First-principles data

1. CoCu (Pmm2): PBEsol calculated band gap Eg 0.00 eV
2. Ga3AlAs4 (Pm), +1% biaxial strain in the (001) plane: PBE calculated band gap Eg 0.72 eV; vs lab value: Ga0.75Al0.25As (alloy, F-43m): band gap = 1.81 eV (film, 300 K, direct, reflectivity)
3. CHf4N7Nb4 (Amm2, No. 38), at 5 GPa: PBE calculated band gap Eg 0.00 eV
4. SeSn4Te3 (P4/mmm, No. 123), on the lattice of Pb4SeTe3: LDA calculated band gap Eg 0.00 eV
5. CoCuPt (P3m1, No. 156): PBEsol calculated band gap Eg 0.00 eV
6. AgCuInRh (Pmmm, No. 47): AM05 calculated band gap Eg 0.00 eV
7. spinel MgO4Rh2: PBE calculated band gap Eg 1.12 eV
8. MoSi8TiZr2 (Amm2, No. 38), +3.6% shear strain between [100] and [001]: PBEsol calculated band gap Eg 0.00 eV
9. In2O3S3V2 (C2, No. 5), no spin: PBE calculated band gap Eg 0.00 eV
10. Nb2WMo2 (I4/mmm): revPBE calculated band gap Eg 0.00 eV
11. Hf3CN2 (C2/m): SCAN calculated band gap Eg 0.00 eV
12. Ge3Si4Sn (Pm, No. 6), +2% biaxial strain in the (001) plane: HSE06 (remark: doubtful: the step to a band edge, which was taken from another method's bands, may not hold here) calculated band gap Eg 0.57 eV
13. dyscrasite (Ag3Sb) (Pmm2, No. 25), +1% uniaxial strain along [001]: optB88-vdW calculated band gap Eg 0.00 eV; vs lab value: unstrained Ag3Sb (phase not stated): band gap = 0 eV (metallic, no gap)
14. CoZrP2 (P4/nmm), +3% uniaxial strain along [001]: PBE calculated band gap Eg 0.00 eV
15. Se2Zr (P42/nmc, No. 137): PBEsol+SOC calculated band gap Eg 0.30 eV; vs lab value: Se2Zr (1T, P-3m1): band gap = 1.1 eV
16. BaCaTi2O6 (P4/mmm): LDA calculated band gap Eg 1.82 eV
17. Ga2InN4Y (R3m, No. 160): optB88-vdW calculated band gap Eg 0.92 eV
18. Cl3La, 2D sheet: PW91 calculated band gap Eg 4.68 eV
19. K6NbSe16Ta (C2, No. 5), +2% biaxial strain in the (001) plane: HSE06@PBE calculated band gap Eg 1.63 eV
20. AsCuK2 (Cmcm, No. 63), at 4.5 GPa: r2SCAN+D3(BJ) calculated band gap Eg 1.37 eV
21. ZrO2 (P42/nmc): GW (G₀W₀@LDA) calculated band gap Eg 5.75 eV; vs lab value: band gap = 5.8 eV (tetragonal)
22. PdS4Zr (P2/m, No. 10): HSEsol calculated band gap Eg 0.51 eV
23. Cd3SeTe2 (P-3m1, No. 164): PBE calculated band gap Eg 0.00 eV
24. Ge2NiPt (Pmc21, No. 26): RPBE calculated band gap Eg 0.00 eV